Calculated properties

Al6Ti3Zn in Cmmm
functional: r²SCAN
bulk modulus B0: 117 GPa

Ag2CdSe4Sn in Pmn2_1, spin-restricted
functional: r2SCAN+rVV10
bulk modulus B0: 50 GPa

chalcopyrite copper aluminium disulphide
functional: r²SCAN
bulk modulus B0: 88 GPa
lab value: bulk modulus = 94 GPa (chalcopyrite)

B2IrOs in P-6m2
functional: r²SCAN
bulk modulus B0: 351 GPa

B4CrLu in Cmmm
functional: r²SCAN
bulk modulus B0: 211 GPa

La(CN2)Cl in P21/m
functional: r2SCAN+rVV10
bulk modulus B0: 86 GPa

Be2Ni3Sc in P6/mmm
functional: r²SCAN
bulk modulus B0: 159 GPa

Ge2Hg3Te2Zr2 in I4/mmm
functional: r²SCAN
bulk modulus B0: 37 GPa

TiVO2 in R-3m
functional: PBE
bulk modulus B0: 191 GPa

KC2N3 (potassium dicyanamide) in R3
functional: r2SCAN+rVV10
bulk modulus B0: 64 GPa

B2Ru3Tm in P6/mmm
functional: PBE
bulk modulus B0: 228 GPa

MoO7P2 in C2
functional: r2SCAN+U
bulk modulus B0: 128 GPa

Cl6Cu2Pt in C2/m
functional: r2SCAN+rVV10
bulk modulus B0: 19 GPa

Cs2Mg3Sn3O10 in C2/m
functional: r²SCAN
bulk modulus B0: 63 GPa

NaOH (caustic soda) in Pbcm
functional: r²SCAN
bulk modulus B0: 44 GPa

AsFe2Se3 in C2/m
functional: r²SCAN
bulk modulus B0: 129 GPa